{"formula": "Al5 Co2 Ir1 Ni2", "sg": "P2/m", "xc": "SevenNet-l3i5 (machine-learned potential)", "energy of formation [eV per atom]": -0.7}
{"formula": "H1 La1 S1", "sg": "P6̄m2", "xc": "r2SCAN", "energy of formation [eV per atom]": -1.8}
{"formula": "rhombohedral Lu₆MoO₁₂", "xc": "HSE06", "energy of formation [eV per atom]": -3.4}
{"formula": "Bi1 In2 O6 Y1", "sg": "P6̄m2", "xc": "PBEsol", "energy of formation [eV per atom]": -2.0}
{"formula": "Ag4 S1 Se3 Te4 Y4", "sg": "Pm", "xc": "r2SCAN", "energy of formation [eV per atom]": -1.3}
{"formula": "In4 O12 Sc1 Y3", "sg": "Pm", "xc": "rev-vdW-DF2", "remark": "doubtful: it includes the strain energy of another functional's geometry", "energy of formation [eV per atom]": -2.7}
{"formula": "Ba1 Ca1 O6 Ti2", "sg": "Cm", "xc": "MACE-MPA-0 (machine-learned potential)", "energy of formation [eV per atom]": -3.2}
{"formula": "B2 TiPt", "sg": "Pm-3m", "xc": "WC", "remark": "doubtful: it includes the strain energy of another functional's geometry", "energy of formation [eV per atom]": -0.8}
{"formula": "Al4 Co1 Ir7 Mn4", "sg": "P4̄3m", "xc": "PBEsol", "energy of formation [eV per atom]": -0.5}
{"formula": "Au1 Pt2 Sn4", "sg": "R3̄m", "xc": "PET-OMat-S (machine-learned potential)", "energy of formation [eV per atom]": -0.4}
{"formula": "ordered Sn₀.₅Ge₀.₂₅Si₀.₂₅", "sg": "R3̄m", "xc": "r2SCAN", "energy of formation [eV per atom]": 0.2}
{"formula": "Ba1 Nb1 O6 Pb1 Ta1", "sg": "F4̄3m", "xc": "SCAN+rVV10", "energy of formation [eV per atom]": -2.7}
{"formula": "Lu4 Sb3 Se1", "sg": "Pmm2", "xc": "r2SCAN", "energy of formation [eV per atom]": -1.3}
{"formula": "NiAu5In2", "sg": "Pmm2", "xc": "PBEsol", "energy of formation [eV per atom]": -0.1}
{"formula": "Al3 S4", "sg": "P4̄3m", "xc": "HSE06", "remark": "doubtful: it includes the strain energy of another functional's geometry", "energy of formation [eV per atom]": -0.9}
{"formula": "SrAg2S2", "sg": "I41/amd", "xc": "LAK", "remark": "doubtful: it includes the strain energy of another functional's geometry", "energy of formation [eV per atom]": -1.1}
{"formula": "Ag2 Mg1 Se4 Ti1", "sg": "I4̄", "xc": "BEEF-vdW", "energy of formation [eV per atom]": -0.7}
{"formula": "Li2SiTe3", "sg": "Imm2", "xc": "HSE06", "energy of formation [eV per atom]": -0.6}
{"formula": "Co1 Pt1 Si4 V2", "sg": "Pm", "xc": "LDA", "energy of formation [eV per atom]": -0.5}
{"formula": "H4 K1 Li3 Se4", "sg": "P2", "xc": "PET-OMAD-S (machine-learned potential)", "energy of formation [eV per atom]": -0.6}
{"formula": "CsScZnF6", "sg": "P312", "xc": "HSE06", "remark": "doubtful: it includes the strain energy of another functional's geometry", "energy of formation [eV per atom]": -3.4}
{"formula": "Ag1 Au1 K2 S2", "sg": "P6̄m2", "case": "ordered P6̄m2 structure with 50% unlike-atom pairs", "xc": "PET-OMat-S (machine-learned potential)", "energy of formation [eV per atom]": -0.7}
{"formula": "Ba2ScSe4", "sg": "I4/mmm", "xc": "LDA", "remark": "doubtful: it includes the strain energy of another functional's geometry", "energy of formation [eV per atom]": -1.7}
{"formula": "MgZn2F6", "sg": "P-31m", "xc": "LDA", "energy of formation [eV per atom]": -3.1}